Simulation summary

TM run on tetragonal NbNiSi2(100) (space group P4/nmm, #129), slab thickness = 8.9 Å (remark: doubtful: it includes the strain energy of another functional's geometry) finished: surface energy σ = 2.78 J/m²